First-principles data

GFN1-xTB (tight binding) gives nevskite (BiSe) (P-3m1) (+1.5% uniaxial strain along [1-100]) an E_strained − E_unstrained of 0.941 meV/atom and an axial stress under uniaxial loading (tensile positive) of 0.784 GPa. GFN1-xTB (tight binding) gives Al5As4Sb (I-4) (+2.25% uniaxial strain along [001]) an E_strained − E_unstrained of 1.678 meV/atom and an axial stress under uniaxial loading (tensile positive) of 1.103 GPa. DFT-PBEsol predicts that YbPt5 (Cm) (+1% biaxial strain in the (001) plane) (remark: doubtful) has an E_strained − E_unstrained of 3.527 meV/atom. MACE-MPA-0 (machine-learned potential) predicts that AgZnGaSe3 (Cm) (+1.5% uniaxial strain along [010]) has an E_strained − E_unstrained of 0.841 meV/atom and an axial stress under uniaxial loading (tensile positive) of 0.707 GPa. DFT (r2SCAN) gives Li6UO6 (R-3m) (+3% biaxial strain in the (0001) plane, other dimensions held) an E_strained − E_unstrained of 12.82 meV/atom and an average in-plane stress (tensile positive) of 5.642 GPa. r2SCAN+D3(BJ) predicts that SnAu2H8 (P-1) (+1.6% uniaxial strain along [100]) has an E_strained − E_unstrained of 0.139 meV/atom and an axial stress under uniaxial loading (tensile positive) of 0.467 GPa. SevenNet-0 (machine-learned potential) gives VFe2C (Pna21) (-2.25% uniaxial strain along [100]) an E_strained − E_unstrained of 2.820 meV/atom and an axial stress under uniaxial loading (tensile positive) of -4.084 GPa. MACE-MPA-0 (machine-learned potential) gives Pd3Co (P63/mmc) (+1.5% biaxial strain in the (0001) plane, other dimensions held) an E_strained − E_unstrained of 6.996 meV/atom and an average in-plane stress (tensile positive) of 4.918 GPa. Stillinger-Weber (force field) gives Hg3SSe2 (P3m1) (-1% uniaxial strain along [0001]) an E_strained − E_unstrained of 0.551 meV/atom and an axial stress under uniaxial loading (tensile positive) of -0.646 GPa. vdW-DF-C09 predicts that Hg5S3Se2 (Cm) (+2.4% uniaxial strain along [010]) has an E_strained − E_unstrained of 1.507 meV/atom and an axial stress under uniaxial loading (tensile positive) of 0.738 GPa. rigid-ion Morse (force field) predicts that Zr3TiO8 (P-43m) (+2.4% biaxial strain in the (001) plane) has an E_strained − E_unstrained of 21.13 meV/atom and an average in-plane stress (tensile positive) of 12.06 GPa. PET-OMat-S (machine-learned potential) gives TiCu4 (I4/m) (+4.5% biaxial strain in the (001) plane, other dimensions held) an E_strained − E_unstrained of 39.99 meV/atom and an average in-plane stress (tensile positive) of 10.13 GPa.